First-principles data

## NbRhCu (I4mm)
r²SCAN results
average volume per atom: 14.6 Å³/atom

## tetragonal Ti<sub>2</sub>MnIr<sub>2</sub>CuGa<sub>2</sub> (No. 115)
MACE-MPA-0 (machine-learned potential) results
average volume per atom: 14.1 Å³/atom